Computed values

* Sn$_3$Hf$_2$S$_4$Se$_6$ (space group P3m1, no. 156), neutral vacancy on the Hf sublattice (next to 6 S), relative to the pure elements, supercell of 45 atoms: MACE-MPA-0+D3(BJ) (machine-learned potential) formation energy 8.53 eV
* Cu$_4$Pd$_5$(110) (space group I4/mmm, no. 139), 5.7 Å slab: DFT-HSE06 density of states within about 0.2 eV of the Fermi level 0.404 states/eV per atom
* Al$_2$MoTi$_3$(10$\bar{1}$0) (space group P$\bar{3}$m1, no. 164), 7.7 Å slab: EAM (force field) surface energy 1.32 J/m2
* Ag2GaBO4 (space group I-4), (100) surface, 4.8 Å film: DFT-PBEsol electron affinity 4.31 eV